DFT results

r²SCAN run on Ni3ZnAlSi5 (P3m1) finished: formation energy = -0.19 eV per atom
r2SCAN+D4 run on trigonal Ga2GeS2 (P-3m1, trigonal) finished: formation energy = -0.58 eV per atom
r²SCAN run on orthorhombic Ba2RhPd (Pmma, orthorhombic) finished: formation energy = -0.38 eV per atom
r2SCAN+rVV10 run on rhombohedral MoSiN3H (R3m, rhombohedral) finished: formation energy = -0.92 eV per atom
r2SCAN+rVV10 run on orthorhombic Be15Se17 (Cmm2, orthorhombic) finished: formation energy = -0.84 eV per atom
r²SCAN run on V2W2O11 (Pbam) finished: formation energy = -2.29 eV per atom
r²SCAN run on orthorhombic Ca2MoO4 (Pbca, orthorhombic), spin-unpolarized finished: formation energy = -2.71 eV per atom
HSE06 run on monoclinic NaNbN2 (P2/c, monoclinic) finished: formation energy = -0.86 eV per atom
r²SCAN run on orthorhombic HfMnGe (Pnma, orthorhombic) finished: formation energy = -0.62 eV per atom
r2SCAN+U run on orthorhombic BaSrMn2O5 (Pbam, orthorhombic) finished: formation energy = -2.57 eV per atom
r²SCAN run on orthorhombic Li2Mg3W5N10 (Cmcm, orthorhombic) finished: formation energy = -0.98 eV per atom
r2SCAN+U run on orthorhombic LiFeVO4 (Cmcm, orthorhombic) finished: formation energy = -2.21 eV per atom